* Sb in Al at 600 K: DFT (r2SCAN) Gibbs energy of GB segregation -0.739 eV, segregation energy at the most favorable site -1.02 eV, solute relaxation volume 12.3 Å3
* tetragonal Ti5Si4(001) grown on cubic BaS(100): r2SCAN+rVV10 shortest distance across the interface 2.41 Å, interface dipole potential 1.28 eV
* fcc Pt(110) contact on orthorhombic LaFeO3(100): r2SCAN+rVV10 with HSE06 band edges (remark: this method failed a lab check: a barrier's change between two metals on one substrate) φBn 2.13 eV, φBp 1.52 eV
* P2/c GdTaO4(001) on R-3m SnSb2Te4(0001), fit 2: r2SCAN+rVV10 ideal work of separation 0.351 J/m2, shortest distance across the interface 3.07 Å, interface dipole potential 0.418 eV
* P63/mmc Ti(10-10) on P4/nmm BaHfN2(001): r2SCAN+rVV10 shortest distance across the interface 1.97 Å, interface dipole potential 3.60 eV
* tetragonal WO3(001) grown on scheelite CaWO4(001): r2SCAN+rVV10 ideal work of separation 0.525 J/m2, shortest distance across the interface 2.36 Å, interface dipole potential -0.655 eV
* Al0.9Si0.1O1.55–GaN interface: dielectric-dependent PBE0 (remark: a learned potential made the glass) calculated insulator band gap 7.50 eV
* Cu2SrS2 in I4_1/amd: DFT (r2SCAN) shear modulus 17 GPa, Young's modulus (Y) 46 GPa
* tetragonal NbP(101) grown on hexagonal Hf3Al3C5(0001): r2SCAN+rVV10 ideal work of separation 3.21 J/m2, shortest distance across the interface 2.30 Å, work function difference (NbP minus Hf3Al3C5) 2.33 eV
* film of hexagonal GaN(10-10) on rhombohedral RbTbSe2(10-11): r2SCAN+rVV10 with HSE06 band edges (remark: 4f levels left out) Ev(GaN) - Ev(RbTbSe2) -0.972 eV, Ec(GaN) - Ec(RbTbSe2) -0.311 eV
* cubic PbS(100) grown on monoclinic As2Te3(100): r2SCAN+rVV10 ideal work of separation 0.289 J/m2, shortest distance across the interface 3.23 Å, interface dipole potential -0.238 eV
* film of orthorhombic LaOS(201) on hexagonal LiO(10-12), lattice match 2: r2SCAN+rVV10 with HSE06 band edges Ev(LaOS) - Ev(LiO) 1.27 eV, Ec(LaOS) - Ec(LiO) -0.583 eV
* tetragonal Ba2Nb5O9(001) contact on α-GaGeTe(0001): r2SCAN+rVV10 with HSE06 band edges (remark: this method failed a lab check: a barrier's change between two metals on one substrate) φBn 0.00659 eV, φBp 0.797 eV
* CdS(000-1) contacted by Er3Si5: DFT (r2SCAN) γ_int -1.44 J/m2
* ZrS2 monolayer/Bi(01-12) interface: r2SCAN+rVV10 work of separation without relaxation 0.371 J/m2, interlayer spacing at the contact 3.31 Å, work function Φ of the contact 4.26 eV, vacuum level with the sheet relative to that without it 1.03 eV
* CdS0.75Te0.25/In0.5Ga0.5As on InP(110): HSE06 with spin–orbit coupling Ev(CdS0.75Te0.25) - Ev(In0.5Ga0.5As) -0.647 eV, calculated energy gap of CdS0.75Te0.25 1.38 eV, calculated energy gap of In0.5Ga0.5As 0.644 eV
* hexagonal LaCu2(10-10) grown on rhombohedral KTbS2(10-14): r2SCAN+rVV10 (remark: this method failed a lab check: work of separation) ideal work of separation 1.18 J/m2
* Im-3m Na(110) on Fm-3m ErAs(100): r2SCAN+rVV10 ideal work of separation 0.705 J/m2, shortest distance across the interface 2.87 Å, work function difference (Na minus ErAs) -1.14 eV
* pyrite-type RuTe2(100) grown on cubic CaTe(100): r2SCAN+rVV10 ideal work of separation 0.677 J/m2, shortest distance across the interface 3.08 Å, interface dipole potential 0.788 eV
* cubic Ho2O3(110) grown on cubic ZnS(110): r2SCAN+rVV10 ideal work of separation 1.48 J/m2, shortest distance across the interface 1.93 Å, interface dipole potential -2.49 eV
* film of cubic RbMnF3(100) on c-BN(100): r2SCAN+rVV10 with HSE06 band edges Ev(RbMnF3) - Ev(BN) -1.28 eV, Ec(RbMnF3) - Ec(BN) -1.59 eV
* InAlP (75% In)–InP heterointerface, (110) orientation, at the in-plane lattice constant of In0.75Al0.25P: HSE06 with spin–orbit coupling Ec(InP) - Ec(In0.75Al0.25P) -0.285 eV, Ev(In0.75Al0.25P) - Ev(InP) -0.243 eV, calculated energy gap of In0.75Al0.25P 1.96 eV, calculated energy gap of InP 1.43 eV
* AlTiCu2 in Fm-3m, (331) surface plane: DFT (r2SCAN) E_vac − EF 4.09 eV
* film of rhombohedral Bi2Te3(0001) on monoclinic AlNbO4(20-1): r2SCAN+rVV10 with HSE06 band edges Ev(Bi2Te3) - Ev(AlNbO4) 1.21 eV, Ec(Bi2Te3) - Ec(AlNbO4) -3.64 eV